First-principles data

HSE12 gives TaNb2Si2 (No. 127) a DOS within ~0.2 eV of E_F of 0.428 states/eV per atom. r2SCAN predicts that a (001) film of MgZr (about 10 Å thick ({100} on the underlying cubic axes), with Zn for the outermost Mg) has an E_vac − E_F of 3.79 eV. WC predicts that neutral Rb_i in RbLaSiC4N8 (No. 82) (vs. pure elements, 30 atoms/cell) (remark: doubtful: it includes the strain energy of another functional's geometry) has an energy of formation of 1.03 eV. PBEsol predicts that Ta2Nb6Co (No. 71) has a V/N of 16.7 A^3/atom. PBEsol gives CaWF6 (Fm-3m) a formation energy from the elements of -2.92 eV/atom. HSE06 predicts that a (010) film of Y6C2NTe3 (~11 Å thick ({11-20} of the parent hexagonal lattice)) has an E_vac − E_F of 3.10 eV. HSE06 predicts that neutral V_Al in TaCu2Al (No. 123) (supercell of 32 atoms) has a DOS within ~0.4 eV of E_F of 0.425 states/eV per atom. r²SCAN+D3(BJ) predicts that Bi_Sn (site 1 of 2) in Ta2Sn3Se10 (No. 2) (substituted fraction x = 1/6) has a DOS within ~0.4 eV of E_F of 0.248 states/eV per atom.